Simulation summary

gaseous TiCl(OMe)3, name: chlorotrimethoxotitanium
functional: r2SCAN-D4//ωB97X-D3(BJ)
remark: not checked against measurements
IE_v: 9.46 eV
adiabatic ionization potential: 9.11 eV
adiabatic electron affinity (AEA): 0.56 eV
anion VDE: 1.21 eV